First-principles data

Within r2SCAN+rVV10, antipolar orthorhombic (Pbca) Hf0.5Zr0.5O2 with In on 18.8% of the cation sites and compensating vacancies on 4.69% of the O sites (stress-free, one quasi-random Hf13Zr13In6O61 cell) (remark: not checked against measurements) is found to have a computed band-gap energy (counting any defect levels) of 3.32 eV.

antipolar orthorhombic (Pbca) ZrO2 with uncompensated vacancies on 1.56% of the O sites (stress-free, Zr32O63 cell) was studied in HSE06 on r2SCAN+rVV10 geometries (remark: not checked against measurements), where its computed band-gap energy (counting any defect levels) equals 2.30 eV.

antiparallel bilayer ZrSe2 with AbC AcB stacking (strain: +2% biaxial, stacking order: bottom → top, anions: uppercase) was studied in optB86b-vdW (remark: not checked against measurements), where its computed band-gap energy equals 0.56 eV.

Al0.67Sc0.33N, layered hexagonal, buckling suppressed by constraint, Ga dopant on 8.33% of cation sites (pinned to the wurtzite polymorph's (0001) surface mesh, biaxial in-plane strain of +2%, cation disorder from a single Al28Sc16Ga4N48 SQS) was studied in HSE06 on r2SCAN+rVV10 geometries (remark: this method missed its lab check), where its computed band-gap energy (counting any defect levels) equals 2.67 eV.